First-principles data

At the r2SCAN+rVV10 level, the band of the bend of OH bonded to Si (mixed with the Si-O stretch of O bonded to Mo and Si; 2 modes per cell) at the reacting site before the step O-Mo(NMe2)3* → O-MoH(NMe2)2* + MeN=CH2 (earlier: Mo(NMe2)4 binds at O-H and loses NMe2 as HNMe2) on hydroxylated (101) face of α-cristobalite SiO2 with 4.9 OH nm⁻² present as single silanols (cell area 1.6 nm²) (remark: such values missed their lab check in r2SCAN+rVV10) shows a lowest harmonic frequency in the band of 1025 cm⁻¹, a harmonic wavenumber of the highest mode in the band of 1039 cm⁻¹, a harmonic vibrational frequency for an electric field normal to the surface of 1036 cm⁻¹ and an IR frequency in the harmonic approximation, with the E-field along the surface of 1031 cm⁻¹.

According to r2SCAN+rVV10, the band of the symmetric N-H stretch of weakly hydrogen-bonded NH2 bonded to Si (2 modes per cell) at the reacting site after the step Ru(dmbd)(CO)3 → Ru(dmbd)(CO)2* + CO (dmbd = 2,3-dimethylbutadiene) on (0001)-oriented β-Si3N4 with 6.0 NH2 and 6.0 NH surface species per nm² (cell area 1.5 nm²) (remark: such values missed their lab check in r2SCAN+rVV10; the product may have lower forms) has a lowest harmonic frequency in the band of 3508 cm⁻¹ and a harmonic wavenumber of the highest mode in the band of 3525 cm⁻¹.

At the r2SCAN+rVV10 level, the band of the O-H stretch of OH bonded to Hf and Si (2 modes per cell) at the reacting site after the step O-H* + HfCl4 → O-HfCl3* + HCl on Si(111), with one OH on each top Si atom (1.2 nm² cell) (remark: an idealized termination; the product may have lower forms) shows a lowest harmonic frequency in the band of 3665 cm⁻¹ and a harmonic wavenumber of the highest mode in the band of 3692 cm⁻¹.

According to r2SCAN+rVV10, the band of the bend of CH bonded to two C and Ru (the 5th highest in wavenumber of 6 such; 2 modes per cell) at the reacting site after the step RuCp2 → Ru(C5H5)* + C5H5* on clean (111) surface of iridium (cell area 1.0 nm²) (remark: such values missed their lab check in r2SCAN+rVV10; the product may have lower forms) has a lowest harmonic frequency in the band of 889 cm⁻¹ and a harmonic wavenumber of the highest mode in the band of 893 cm⁻¹.